Calculated properties

SiCl3OC(CH3)(CHC(CH3)(O)) adsorbed on the silicon-terminated (011) surface of PtSi (indexed with b < a < c); rev-vdW-DF2 (remark: a lower, chelated state may have been missed); adsorption zero-point energy difference, adsorbed minus free state: 0.01 eV; net charge of the adsorbed species by Bader analysis: -1.38 e; work function change upon adsorption at one adsorbate per 1.58 nm²: -0.14 eV; highest harmonic wavenumber of the adsorbate: 3079 1/cm
Ca-doped polar orthorhombic HfO2 (Pca2₁) with Ca on 6.25% of cation sites and charge-compensating vacancies on 3.12% of O sites, mechanically free, single SQS configuration Hf30Ca2O62, uniform polarization flip, spacer layers turn polar and polar layers turn into spacers; HSE06 on r2SCAN+rVV10 geometries (remark: not checked against measurements); polarization reversal barrier: 62.5 meV per formula unit
pristine Mo(110), reaction [S]* + Mo(CO)6 → [S]Mo(CO)5* + CO at a full inhibitor layer of hexanethiol (bound by HexSH → C6H13* + S* + ½ H2; 2.6 per nm²), 1.54 nm² of surface per supercell; optB88-vdW//r2SCAN+rVV10 (remark: not checked against measurements; an unconfirmed saddle); transition-state energy relative to the separated reactants: 0.18 eV; reaction barrier from the adsorbed state: 1.01 eV
a-Al2O3 slab with 7.2 surface OH per nm², reaction SiMe2Cl2 → SiMe2Cl* + Cl* (SiMe2Cl2 = dichlorodimethylsilane), 1.11 nm² of surface per supercell; HSE06-D3(BJ)//r2SCAN+rVV10 (remark: not checked against measurements; a product has no bond to the surface, and might desorb; one patch of a glass that a learned potential made; the slab has a lower form); ΔEr for forming the adsorbed products from the non-interacting reactants, with the surface annealed: -1.48 eV
beta-trisilicon tetranitride (space group P63/m), carbon-oxygen pair (C(Si)–O(N)), charge 0, spin 1/2, on the N site with 3 Si at a mean 1.73 Å, about Cs symmetry, nucleus: C with 3 N at 1.44 to 1.46 Å, part of the defect and with the most spin; DFT-HSE06; ¹³C Fermi contact term a: 203 MHz; dipolar part of the ¹³C hyperfine interaction, (A∥ − A_iso)/2: 74.4 MHz; Voronoi spin population of the atom: 0.643 electrons; s-orbital spin population in the atom's PAW sphere: 0.040 electrons; Np↑ − Np↓ in the atom's PAW sphere: 0.382 electrons
am-Ga2O3, Ga atom (bonded to 4 O at 1.86 to 1.88 Å), pristine structure from quench run 2; DFT-r2SCAN (remark: such values missed their lab check; a learned potential made the glass); quadrupole interaction constant C_Q of the ⁷¹Ga nucleus: 5.4 MHz; EFG asymmetry parameter η: 0.89
amorphous In-Ga oxide (In:Ga = 1:1), O atom (bonded to 4 In at 2.14 to 2.27 Å), defect-free, quenched sample 3; HSE06 on r2SCAN geometries (remark: such values missed their lab check; a learned potential made the glass); ¹⁷O NMR quadrupolar coupling parameter C_Q: 2.09 MHz
the aqueous conversion of [Pd(SO4)(H2O)3] (square planar, singlet, ligand bound by 1 sulfuryl O) to [Pd(SO4)(H2O)2] (square planar, singlet, ligand bound by 2 sulfuryl O), balanced by liquid water; ligand, in any protonation state: sulfate; ωB97M-V/SMD//B3LYP-D4 with 12 explicit outer waters and a learned potential's vibrations (remark: not checked against measurements; unsure by about 10 kJ/mol); Gibbs energy change under standard-state conditions at 25 °C: 37.0 kJ mol⁻¹
4H-SiC (space group P63mc), interstitial C, net spin 2 μB at charge 0 and 1 μB at charge -1, in a metastable form at charge 0; DFT-r2SCAN (remark: this method missed its lab check); transition level ε(0/1−) measured from the VBM: 2.10 eV; transition level ε(0/1−) measured down from the CBM: 0.51 eV
dissociative electron ionisation of an isolated RuF(NH2) molecule into Ru(NH2)⁺, atomic fluorine and 2 outgoing electrons; PBE0-D3(BJ)//ωB97X-D3(BJ) (remark: not checked against measurements); thermochemical threshold Eth(0 K): 12.19 eV
aqueous conversion of TaO(OH)3(H2O)2, H2PO2⁻ and H⁺ into Ta(H2PO2)(OH)4(H2O) plus H2O, ligand, in any protonation state: hypophosphite; ωB97M-V/C-PCM//B3LYP-D4 with no outer waters and a literature proton hydration energy (remark: not checked against measurements, and ωB97M-V/SMD's mean absolute error on binding constants is 8.1 log units); common logarithm of the reaction equilibrium constant at 25 °C: 14.4
the gas-phase protolysis SiCl4 + CH3OH → SiCl3OCH3 + HCl; ωB97X-D3(BJ); entropy of activation at 298 K and 1 bar (singlet pathway, from separated reactants): -152.5 J/(mol K); zero-point energy correction to the activation enthalpy from separated reactants (singlet pathway): -1.7 kJ mol⁻¹
MoSi2 (space group I4/mmm), off-center O on Mo's site; r2SCAN + defect scattering theory (remark: not checked against measurements; only the initial slope, as a whole at.% may add far less); orientationally averaged specific residual resistivity (dilute limit): 85.9 μΩ cm per at.%; a-axis residual resistivity per atomic percent in the dilute limit: 108 μΩ cm per at.%; specific residual resistivity along the c axis (dilute limit): 41.1 μΩ cm per at.%
Cl_O in amorphous In-Zn oxide (In:Zn = 1:2); DFT-HSE06 (remark: a learned potential made the glass; not checked against measurements; some of its traps are shallow in r2SCAN, and may ionise in a larger cell); SD of the (+1/-1) CTL over sites: 0.48 eV
low-cristobalite SiO2 (101) facet terminated by single silanols at 4.9/nm², surface O atom (bonded to H, and to P of the adsorbate; accepting an H bond from O, donating an H bond to O; 1.4 Å above the adsorbate-free surface's top heavy atom) beside reacted PF5 (split into F4HOP (with OH from the slab, with no bond to the surface) and F (on Si)), adsorbed at an areal density of 0.61/nm²; PBEsol ΔSCF on r2SCAN+rVV10 geometries (remark: its lab check passed, but had no case like this; other products may be lower); O 1s XPS binding energy referred to the vacuum level of the surface before adsorption and calibrated to a single measured peak: 539.42 eV; XPS chemical shift of O 1s from the substrate component: 1.47 eV
pristine W(110), inhibitor layer of CF3COOH (bound by CF3COOH → C2OF3* + O* + ½ H2), 1.48 nm² of surface per supercell; optB88-vdW//r2SCAN+rVV10 (remark: r2SCAN+rVV10 missed its lab check on layers' densities and losses; the first product reacted further); differential reaction energy per molecule between coverages of 0 and 0.7 nm⁻²: -4.12 eV; differential reaction energy per molecule between coverages of 0.7 and 1.3 nm⁻²: -4.25 eV; differential reaction energy per molecule between coverages of 1.3 and 2 nm⁻²: -4.06 eV; differential reaction energy per molecule between coverages of 2 and 2.7 nm⁻²: -3.39 eV; differential reaction energy per molecule between coverages of 2.7 and 3.4 nm⁻²: -3.30 eV; differential reaction energy per molecule between coverages of 3.4 and 4 nm⁻²: -2.03 eV